Computed values

crystal  space group  system  theory  remark  top zone-centre optical mode [cm⁻¹]
ScPt2Zn3  P6/mmm, no. 191  +1% (0001) biaxial strain  HSE06  without LO-TO splitting  283
Ru2O3  Immm, no. 71  -  HSE06  without LO-TO splitting  733